Computed values

Cr4Mo3 (C2/m) was studied in PET-OMat-S (machine-learned potential), where its shear modulus (Hill average) equals 99.13 GPa, its Young's modulus (Hill average) equals 259.7 GPa, its Poisson's ratio (Hill average) equals 0.310, its longitudinal speed of sound in a polycrystal equals 6.426 km/s, its transverse speed of sound in a polycrystal equals 3.371 km/s and its elastic Debye temperature equals 471.6 K. Hf2CTe (P63/mmc) was studied in PET-MAD-S 1.6 (machine-learned potential), where its shear modulus (Hill average) equals 104.5 GPa, its Young's modulus (Hill average) equals 250.8 GPa, its elastic constant C11 equals 265.9 GPa, its elastic constant C12 equals 61.57 GPa, its elastic constant C13 equals 77.18 GPa and its elastic constant C33 equals 295.7 GPa. FeCoPtNi (Pmmm) was studied in EAM (force field), where its shear modulus (Hill average) equals 51.72 GPa, its Young's modulus (Hill average) equals 142.0 GPa, its Poisson's ratio (Hill average) equals 0.372, its longitudinal speed of sound in a polycrystal equals 4.416 km/s, its transverse speed of sound in a polycrystal equals 1.991 km/s and its elastic Debye temperature equals 294.2 K. Within DFT-LDA, PbO (Fm-3m) (using the BaO cell parameters) is found to have a shear modulus (Hill average) of 24.77 GPa, a Young's modulus (Hill average) of 62.07 GPa, an elastic constant C11 of 60.99 GPa, an elastic constant C12 of 32.27 GPa, an elastic constant C44 of 35.69 GPa and a Poisson's ratio (Hill average) of 0.253.